crystal	space group	method	remark	energy difference ΔE with respect to the P3221 phase [meV/atom]
SiO2	No. 180	PBE+D3	doubtful: it includes the strain energy of another functional's geometry	28.75